Task: estimate the r2SCAN+rVV10 result for Pt on In's site in zinc-blende InP (F-43m) (remark: the spin is unsure).
Answer: unpaired electrons (charge +1) 0.0, unpaired electrons (charge 0) 1, unpaired electrons (charge -2) 1, local moment on the Pt atom (charge 0, in its PAW sphere) 0.30 μB and local moment on the Pt atom (charge -2, in its PAW sphere) 0.32 μB

Task: estimate the DFT-r2SCAN result for Y_{Zr} in zirconium dioxide (Pca21).
Answer: unpaired electrons (charge +1) 0.0, unpaired electrons (charge 0) 1 and unpaired electrons (charge -1) 0.0